Crystal; Space group; System; Functional; Remark; Result
AgCu2PS4; Pmn21; neutral Cu vacancy, Cu-rich; r2SCAN; -; ΔEf 0.42 eV
triclinic barium hexafluoroantimonate (BaSb2F12); P-1, #2; O substitutional on F, Wyckoff position 2i (0.13, 0.46, 0.85); r2SCAN+rVV10 with HSE06 band edges; further charges may be stable; "E(2+/3+) - E_VBM 1.03 eV; E_CBM - E(2+/3+) 6.35 eV; E(+/2+) - E_VBM 1.28 eV; E_CBM - E(+/2+) 6.10 eV; E(0/+) - E_VBM 1.49 eV; E_CBM - E(0/+) 5.89 eV"